Simulation summary

Within r2SCAN+rVV10, a single argon atom on a pristine suspended single-layer 1H-WS2 membrane (at the transition state for passing through) is found to have a distance d from the membrane midplane of 0.00 Å, a Bader charge on Ar of -0.17 e, a minimum interatomic distance d_min between guest argon and the sheet's tungsten of 2.24 Å, an enlargement of the opening, measured as the mean in-plane movement of the guest's nearest neighbours away from it of 0.41 Å, a largest shift in position of a sheet atom of 0.41 Å and a ΔE_def of the membrane of 5.60 eV.
one V atom on free-standing graphene with a divacancy rebuilt as three pentagons and three heptagons (where it lands) was studied in r2SCAN+rVV10 (remark: this method missed its lab check), where its vertical distance from the sheet midplane equals 1.52 Å.
Within r2SCAN+rVV10, Ti adatom on freestanding perfect graphene, biaxially stretched by 4% (where it lands) (remark: this method missed its lab check) is found to have a vertical distance from the sheet midplane of 1.72 Å.
Within r2SCAN+rVV10, single Li atom on freestanding 1T-HfS2 monolayer with two S vacancies at nearest sites on opposite faces (where it lands) (remark: this method missed its lab check) is found to have a vertical distance from the sheet midplane of 2.69 Å.
Within r2SCAN+rVV10, single Na atom on freestanding 1H-phase WS2 monolayer with two S vacancies on opposite faces at nearest sites (at the transition state for passing through) is found to have a vertical distance from the sheet midplane of 0.00 Å, a Bader charge of Na of 0.73 e, a Hirshfeld spin moment of Na of 0.02 Bohr magnetons, a total spin moment of the cell of 1 Bohr magnetons, a minimum Na–W separation of 2.40 Å and an energy penalty for distorting the sheet of 5.64 eV.
an Hf atom adsorbed on free-standing defective graphene with a tetravacancy, one C and its first-neighbour shell being absent (where it lands) was studied in r2SCAN+rVV10 (remark: this method missed its lab check), where its vertical distance from the sheet midplane equals 0.23 Å.
Within r2SCAN+rVV10, one Pt atom on free-standing monolayer 1H-MoS2 with O in place of both S atoms of one column (where it lands) (remark: this method missed its lab check) is found to have a vertical distance from the sheet midplane of 2.77 Å.
Within r2SCAN+rVV10, one Zn adatom on freestanding monolayer h-BN with a ring vacancy of six atoms (where it lands) (remark: this method missed its lab check) is found to have a vertical distance from the sheet midplane of 0.01 Å.